DFT results

According to HSE06, Al_Hf in the TiN(001)/a-HfO₂/TiN(001) stack (in a-HfO₂, 8.8 Å from the outermost atomic plane of the electrode at interface 2, coordinated by 6 O, 8.6×10¹³ cm⁻²) (remark: one site in one model) has an equilibrium defect charge state at the electrode's Fermi level of -1 e, a number of electrons the electrode gains from the defect, from Bader analysis of -0.45, a shortest bond distance from the Al atom, to a neighboring O of 1.88 Å and a Bader charge of the Al atom of 2.58 e.
At the r2SCAN level, V_O defect in a stack of m-ZrO₂(010) sandwiched between TiN(001) electrodes, with added O at an areal density of 5.5 nm⁻² (within the monoclinic ZrO₂ layer, d = 6.7 Å from the electrode's outermost plane, interface 1, 3 Zr neighbours, 9.2×10¹³ cm^-2) (remark: one site in one model) shows an equilibrium defect charge state at the electrode's Fermi level of 2 e, a number of electrons the electrode gains from the defect, from Bader analysis of 0.74 and a smallest Zr-Zr separation across the vacancy of 3.58 Å.